Simulation summary

Si-O bond-breaking reaction of water with the borosilicate glass model SiF3-OB(OH)2 in aqueous solution, +3 explicit H2O, pure H2O, associative / ωB97M-V/C-PCM//B3LYP-D4 (remark: this method missed its lab check) / Gibbs energy of the reactant complex relative to the separated reactants (25 °C) 13.0 kJ/mol / Gibbs energy of the first transition state relative to the separated reactants (Si-O forms, 25 °C) 34.5 kJ/mol / Gibbs energy of the first intermediate relative to the separated reactants (adduct, 25 °C) 13.7 kJ/mol / Gibbs energy of the second intermediate relative to the separated reactants (adduct, 25 °C) 14.5 kJ/mol / Gibbs energy of the third transition state relative to the separated reactants (H transfer, 25 °C) 30.7 kJ/mol / Gibbs energy of the third intermediate relative to the separated reactants (adduct, 25 °C) 20.4 kJ/mol
Si–O bond cleavage in Si(OSiH3)F2-OSiH3 (SiO2 cluster model) by OH⁻ and N(CH3)4⁺ in aqueous solution, microsolvated by 3 additional H2O, c(preassociated etchant) = 1 mol/L, associative path / ωB97M-V/C-PCM//B3LYP-D4 (remark: this method missed its lab check) / Gibbs energy of the reactant complex relative to the separated reactants (25 °C) 24.0 kJ/mol / Gibbs energy of the first transition state relative to the separated reactants (Si-O forms and H transfer, 25 °C) 31.5 kJ/mol / Gibbs energy of the intermediate relative to the separated reactants (adduct, 25 °C) -65.4 kJ/mol / Gibbs energy of the second transition state relative to the separated reactants (Si-O breaks, 25 °C) -3.1 kJ/mol / Gibbs energy of the product complex relative to the separated reactants (25 °C) -56.3 kJ/mol
the aqueous cleavage of the Si-Br bond of SiH(SiH3)2-Br (a cluster model of silicon after a halogen's etch) by HF, 3 further explicit waters, etchant at 1 mol/L, direct path with no adduct / r2SCAN-D4/SMD//B3LYP-D4 (remark: this method missed its lab check) / Gibbs energy of the reactant complex relative to the separated reactants (25 °C) 31.4 kJ/mol / Gibbs energy of the product complex relative to the separated reactants (25 °C) -16.4 kJ/mol
Ge–F bond cleavage in Ge(OH)3-F by H3PO4 in aqueous solution, associative attack at 1 molar etchant, with 3 more water molecules included explicitly / ωB97M-V/SMD//B3LYP-D4 (remark: this method missed its lab check) / Gibbs energy of the reactant complex relative to the separated reactants (25 °C) 16.9 kJ/mol / Gibbs energy of the first transition state relative to the separated reactants (Ge-O forms and 2 H transfers, 25 °C) 31.2 kJ/mol / Gibbs energy of the intermediate relative to the separated reactants (adduct, 25 °C) 2.8 kJ/mol / Gibbs energy of the second transition state relative to the separated reactants (Ge-F breaks and H transfer, 25 °C) 40.7 kJ/mol / Gibbs energy of the product complex relative to the separated reactants (25 °C) 31.6 kJ/mol
the aqueous cleavage of the Si-N bond of SiF2-NH in the ring SiF2NH(SiH2NH)2 (a cluster model of silicon nitride) by HF2⁻, 3 further explicit waters, etchant at 1 mol/L, associative path / LC-ωPBE-D3(BJ)/SMD//B3LYP-D4 (remark: this method missed its lab check) / Gibbs energy of the reactant complex relative to the separated reactants (25 °C) 30.8 kJ/mol / Gibbs energy of the first transition state relative to the separated reactants (Si-F forms and H transfer, 25 °C) 52.1 kJ/mol / Gibbs energy of the first intermediate relative to the separated reactants (adduct, 25 °C) 22.0 kJ/mol / Gibbs energy of the second transition state relative to the separated reactants (Si-O forms and H transfer, 25 °C) 66.9 kJ/mol / Gibbs energy of the second intermediate relative to the separated reactants (adduct, 25 °C) -1.8 kJ/mol / Gibbs energy of the third transition state relative to the separated reactants (Si-N breaks and H transfer, 25 °C) 17.0 kJ/mol
cleavage of the Ge–Si bond by aqueous F⁻ in the Ge(SiH3)(OH)2-SiH3 cluster model of SiGe, adduct-free direct pathway, 1 M etchant, 6 added explicit waters / ωB97M-V/C-PCM//B3LYP-D4 (remark: this method missed its lab check) / Gibbs energy of the reactant complex relative to the separated reactants (25 °C) 4.3 kJ/mol / Gibbs energy of the first transition state relative to the separated reactants (Ge-F forms and Ge-Si breaks, 25 °C) 117.0 kJ/mol / Gibbs energy of the intermediate relative to the separated reactants (with the bond broken and a new group on the center, 25 °C) 104.2 kJ/mol / Gibbs energy of the second transition state relative to the separated reactants (H transfer, 25 °C) 106.0 kJ/mol / Gibbs energy of the product complex relative to the separated reactants (25 °C) 11.4 kJ/mol
Si(NHSiH3)2(OH)-NHSiH3 + H3PO4 reaction in water (Si–N bond breaking, silicon nitride cluster model), associative attack at 1 molar etchant, with 3 more water molecules included explicitly / LC-ωPBE-D3(BJ)/SMD//B3LYP-D4 (remark: this method missed its lab check) / Gibbs energy of the reactant complex relative to the separated reactants (25 °C) 23.4 kJ/mol / Gibbs energy of the first intermediate relative to the separated reactants (adduct, 25 °C) 16.6 kJ/mol / Gibbs energy of the second transition state relative to the separated reactants (H transfer, 25 °C) 22.7 kJ/mol / Gibbs energy of the second intermediate relative to the separated reactants (adduct, 25 °C) 11.3 kJ/mol / Gibbs energy of the third transition state relative to the separated reactants (Si-N breaks, 25 °C) 25.0 kJ/mol / Gibbs energy of the product complex relative to the separated reactants (25 °C) -33.2 kJ/mol
Si-Si bond cleavage by aqueous OH⁻ at SiH2-SiH2 in the SiH2(SiH2)3 ring cluster model of amorphous silicon, adduct-free direct pathway, 1 M etchant, 3 added explicit waters / LC-ωPBE-D3(BJ)/SMD//B3LYP-D4 (remark: this method missed its lab check) / Gibbs energy of the reactant complex relative to the separated reactants (25 °C) 35.6 kJ/mol / Gibbs energy of the first transition state relative to the separated reactants (Si-O forms and Si-Si breaks, 25 °C) 58.4 kJ/mol / Gibbs energy of the intermediate relative to the separated reactants (with the bond broken and a new group on the center, 25 °C) -5.9 kJ/mol / Gibbs energy of the second transition state relative to the separated reactants (H transfer, 25 °C) 4.1 kJ/mol / Gibbs energy of the product complex relative to the separated reactants (25 °C) -115.4 kJ/mol
aqueous cleavage of the Si-Si bond of SiH2-SiH2 in the ring SiH2(SiH2)5 (a cluster model of amorphous silicon) by water, +3 explicit H2O, pure H2O, associative / ωB97M-V/SMD//B3LYP-D4 (remark: this method missed its lab check) / Gibbs energy of the reactant complex relative to the separated reactants (25 °C) 21.4 kJ/mol / Gibbs energy of the first intermediate relative to the separated reactants (adduct, 25 °C) 117.1 kJ/mol / Gibbs energy of the second transition state relative to the separated reactants (Si-Si breaks, 25 °C) 130.2 kJ/mol / Gibbs energy of the second intermediate relative to the separated reactants (with the bond broken and a new group on the center, 25 °C) 109.8 kJ/mol / Gibbs energy of the product complex relative to the separated reactants (25 °C) -39.4 kJ/mol
the aqueous cleavage of the In-Sb bond of In(OH)2(H2O)-SbH2 (a cluster model of InSb) by OH⁻, 3 further explicit waters, etchant at 1 mol/L, hydrolysis / r2SCAN-D4/SMD//B3LYP-D4 (remark: this method missed its lab check; includes the metal's uptake of water; the metal may hold too few waters) / Gibbs energy of the reactant complex relative to the separated reactants (25 °C) -40.2 kJ/mol / Gibbs energy of the intermediate relative to the separated reactants (with the bond broken and no new group other than water on the metal, 25 °C) 54.6 kJ/mol / Gibbs energy of the second transition state relative to the separated reactants (H transfer, 25 °C) 74.7 kJ/mol / Gibbs energy of the product complex relative to the separated reactants (25 °C) 22.5 kJ/mol
the aqueous cleavage of the Si-N bond of Si(OH)3-NH2 (a cluster model of silicon nitride) by water (helped by H3PO4), 3 further explicit waters, etchant at 1 mol/L, associative path / PBE0-D3(BJ)/SMD//B3LYP-D4 (remark: this method missed its lab check) / Gibbs energy of the reactant complex relative to the separated reactants (25 °C) -21.3 kJ/mol / Gibbs energy of the first transition state relative to the separated reactants (Si-O forms, 25 °C) 16.8 kJ/mol / Gibbs energy of the first intermediate relative to the separated reactants (adduct, 25 °C) -2.6 kJ/mol / Gibbs energy of the second intermediate relative to the separated reactants (adduct, 25 °C) -8.8 kJ/mol / Gibbs energy of the third transition state relative to the separated reactants (Si-N breaks, 25 °C) 2.4 kJ/mol / Gibbs energy of the product complex relative to the separated reactants (25 °C) -71.1 kJ/mol
water-induced Zr–O bond scission in aqueous Zr(OH)2F-OZr(OH)3 (a molecular model of ZrO2), hydrolysis in pure water, 3 additional explicit water molecules / r2SCAN-D4/SMD//B3LYP-D4 (remark: this method missed its lab check; includes the metal's uptake of water; the metal may hold too few waters; forms with a further bridge, which can be much lower, were left out) / Gibbs energy of the reactant complex relative to the separated reactants (25 °C) -84.5 kJ/mol / Gibbs energy of the transition state relative to the separated reactants (Zr-O breaks, 25 °C) -36.2 kJ/mol / Gibbs energy of the product complex relative to the separated reactants (25 °C) -56.8 kJ/mol